DFT results

Q: What does rev-vdW-DF2 give for Ti(C6H6)2 adsorbed on Si-terminated TiSi(210) (axes b < c < a) (remark: this method missed its lab check on binding energies)?
A: The adsorption Gibbs free energy ΔG_ads(T, p) at T = 200 °C and p = 10 Pa, harmonic approximation is 0.25 eV, the adsorption Gibbs free energy ΔG_ads(T, p) at T = 300 °C and p = 10 Pa, harmonic approximation is 0.50 eV and the adsorption Gibbs free energy ΔG_ads(T, p) at T = 400 °C and p = 10 Pa, harmonic approximation is 0.75 eV.

Q: What does scalar-relativistic Hartree-Fock give for an isolated pair of neutral O and Ga atoms (lowest electronic state found, relative to the separate atoms) (remark: not checked against measurements)?
A: The pair interaction energy at an interatomic distance of 1.5 Å is -0.435 eV.